Calculated properties

TeSe<sub>4</sub>I in C2/m was studied in vdW-DF-cx, where its ρ<sub>calc</sub> equals 5.79 g/cm3, its formation energy ΔE<sub>cp</sub> relative to the most competing phases equals 141 meV per atom and its total DOS at the Fermi energy equals 0.45 per eV per atom. Within r²SCAN+rVV10, GaAuCa in Pnma is found to have a ρ<sub>calc</sub> of 8.13 g/cm3, a formation energy ΔE<sub>cp</sub> relative to the most competing phases of -24 meV per atom, a cohesive energy (E<sub>coh</sub>) of 3.78 eV per atom and a total DOS at the Fermi energy of 0.40 per eV per atom. Mn<sub>4</sub>BaRbAs<sub>4</sub> in P4/mmm was studied in r²SCAN, where its ρ<sub>calc</sub> equals 5.13 g/cm3, its formation energy ΔE<sub>cp</sub> relative to the most competing phases equals 6 meV per atom, its cohesive energy (E<sub>coh</sub>) equals 3.52 eV per atom and its total DOS at the Fermi energy equals 0.50 per eV per atom. Within r²SCAN, Ta<sub>2</sub>Ti<sub>2</sub>C<sub>3</sub> in R-3m is found to have a ρ<sub>calc</sub> of 9.98 g/cm3, a formation energy ΔE<sub>cp</sub> relative to the most competing phases of 6 meV per atom, a cohesive energy (E<sub>coh</sub>) of 7.74 eV per atom and a total DOS at the Fermi energy of 0.19 per eV per atom. Experiment gives BiPdTe (P213) a density of 10 g/cm³ (michenerite). BiPdTe in P213 was studied in r²SCAN, where its ρ<sub>calc</sub> equals 9.68 g/cm3, its formation energy ΔE<sub>cp</sub> relative to the most competing phases equals -31 meV per atom, its cohesive energy (E<sub>coh</sub>) equals 3.23 eV per atom and its total DOS at the Fermi energy equals 0.47 per eV per atom. In the lab, Cr (Pm-3n) shows a density of 7.152 g/cm³ (Cr3Si type). In the lab, Cr (Im-3m) shows a cohesive energy of 4.1 eV per atom. Within r²SCAN, Cr in Pm-3n is found to have a ρ<sub>calc</sub> of 7.54 g/cm3, a formation energy ΔE<sub>cp</sub> relative to the most competing phases of 355 meV per atom, a cohesive energy (E<sub>coh</sub>) of 3.13 eV per atom and a total DOS at the Fermi energy of 0.46 per eV per atom. La<sub>3</sub>SbTe<sub>3</sub> in P2<sub>1</sub>/m was studied in r²SCAN+rVV10, where its ρ<sub>calc</sub> equals 5.63 g/cm3, its formation energy ΔE<sub>cp</sub> relative to the most competing phases equals 121 meV per atom and its cohesive energy (E<sub>coh</sub>) equals 4.97 eV per atom. TaTiC<sub>2</sub> in R-3m was studied in r²SCAN, where its ρ<sub>calc</sub> equals 9.86 g/cm3, its formation energy ΔE<sub>cp</sub> relative to the most competing phases equals 10 meV per atom, its cohesive energy (E<sub>coh</sub>) equals 7.86 eV per atom and its total DOS at the Fermi energy equals 0.28 per eV per atom. Within r²SCAN+rVV10, BaTl<sub>2</sub>Te<sub>2</sub> in R-3m is found to have a ρ<sub>calc</sub> of 6.97 g/cm3, a formation energy ΔE<sub>cp</sub> relative to the most competing phases of 19 meV per atom and a cohesive energy (E<sub>coh</sub>) of 3.42 eV per atom. Zr<sub>3</sub>O<sub>3</sub>N<sub>2</sub> in Cmcm was studied in r²SCAN, where its ρ<sub>calc</sub> equals 5.06 g/cm3, its formation energy ΔE<sub>cp</sub> relative to the most competing phases equals 7 meV per atom and its cohesive energy (E<sub>coh</sub>) equals 7.30 eV per atom. Hf<sub>6</sub>CoN<sub>4</sub> in Cmcm was studied in r²SCAN, where its ρ<sub>calc</sub> equals 13.42 g/cm3, its formation energy ΔE<sub>cp</sub> relative to the most competing phases equals 1 meV per atom, its cohesive energy (E<sub>coh</sub>) equals 7.15 eV per atom and its total DOS at the Fermi energy equals 0.32 per eV per atom. Within r²SCAN, TiCaGeO<sub>5</sub> in C2/c is found to have a ρ<sub>calc</sub> of 4.13 g/cm3, a formation energy ΔE<sub>cp</sub> relative to the most competing phases of -16 meV per atom and a cohesive energy (E<sub>coh</sub>) of 5.97 eV per atom. SrGe2 in P-3m1 was studied in rev-vdW-DF2, where its ρ<sub>calc</sub> equals 5.08 g/cm3, its formation energy ΔE<sub>cp</sub> relative to the most competing phases equals -44 meV per atom and its total DOS at the Fermi energy equals 0.12 per eV per atom. Co<sub>6</sub>YP<sub>4</sub> in P-6m2 was studied in r²SCAN, where its ρ<sub>calc</sub> equals 7.30 g/cm3, its formation energy ΔE<sub>cp</sub> relative to the most competing phases equals 33 meV per atom, its cohesive energy (E<sub>coh</sub>) equals 4.87 eV per atom and its total DOS at the Fermi energy equals 0.31 per eV per atom. CdCu<sub>2</sub>GeTe<sub>2</sub>Se<sub>2</sub> in C2 was studied in r²SCAN+rVV10, where its ρ<sub>calc</sub> equals 5.93 g/cm3, its formation energy ΔE<sub>cp</sub> relative to the most competing phases equals 21 meV per atom and its cohesive energy (E<sub>coh</sub>) equals 3.30 eV per atom. Within r²SCAN, BeB2C2 in Pmmn is found to have a ρ<sub>calc</sub> of 2.33 g/cm3, a formation energy ΔE<sub>cp</sub> relative to the most competing phases of 12 meV per atom and a cohesive energy (E<sub>coh</sub>) of 6.43 eV per atom.